ordered Ga0.75Al0.25N (space group P3m1, #156), neutral antisite aluminum on the gallium sublattice (AlGa) (site 3 of 3), relative to the pure elements, supercell of 32 atoms by WC (remark: doubtful: it includes the strain energy of another functional's geometry) => E_form -1.91 eV
ScZnInO4(11-20) surface (space group R3m, #160), 3.4 Å thick layer by GGA-PBEsol => average nearest-neighbour interatomic distance 1.960 Å, film thickness (nucleus to nucleus) 2.580 Å, smallest interatomic separation 1.891 Å